DFT results

NaLiBaGaAlO2N2 in P2/m, no. 10
functional: r2SCAN
D_calc: 4.67 g/cm^3
energy relative to competing phases: 39 meV/atom
cohesive energy: 4.59 eV atom⁻¹

TiSnGe2Se6 in R3, no. 146
functional: optB88-vdW
D_calc: 5.04 g/cm^3
energy relative to competing phases: 38 meV/atom

TiWRu4ZnSn in P4/mmm
functional: HSE06
D_calc: 11.73 g/cm^3
energy relative to competing phases: 80 meV/atom

Cu2MgSiSe2S2 in C2, no. 5
functional: r2SCAN
D_calc: 4.13 g/cm^3
energy relative to competing phases: 22 meV/atom
cohesive energy: 3.88 eV atom⁻¹

Co2Zn in I4/mmm, no. 139
functional: r2SCAN
D_calc: 8.66 g/cm^3
energy relative to competing phases: 58 meV/atom
cohesive energy: 3.60 eV atom⁻¹
density of states at the Fermi level: 0.79 per eV per atom

LaPo in Fm-3m, no. 225
functional: r2SCAN
D_calc: 7.87 g/cm^3
energy relative to competing phases: -61 meV/atom
cohesive energy: 4.54 eV atom⁻¹
density of states at the Fermi level: 0.80 per eV per atom

PbSb2 in P4/nmm, no. 129
functional: r²SCAN+rVV10
D_calc: 8.16 g/cm^3
energy relative to competing phases: 62 meV/atom
cohesive energy: 2.86 eV atom⁻¹
density of states at the Fermi level: 0.43 per eV per atom

Pr3Th4N7 in R3
functional: r2SCAN
D_calc: 9.85 g/cm^3
energy relative to competing phases: 5 meV/atom
density of states at the Fermi level: 0.33 per eV per atom

Nb3MoB8 in P6/mmm
functional: r2SCAN
D_calc: 7.00 g/cm^3
energy relative to competing phases: 55 meV/atom
cohesive energy: 6.84 eV atom⁻¹
density of states at the Fermi level: 0.32 per eV per atom

Li2MgB4 in R-3m, no. 166
functional: r2SCAN
D_calc: 1.75 g/cm^3
energy relative to competing phases: 50 meV/atom
density of states at the Fermi level: 0.20 per eV per atom

CuHg3O4 in C2/c, no. 15
functional: r²SCAN+U
D_calc: 9.75 g/cm^3
energy relative to competing phases: 38 meV/atom

RbPd2Te3 in R-3m, no. 166
functional: r²SCAN+rVV10
D_calc: 6.18 g/cm^3
energy relative to competing phases: 9 meV/atom
cohesive energy: 3.48 eV atom⁻¹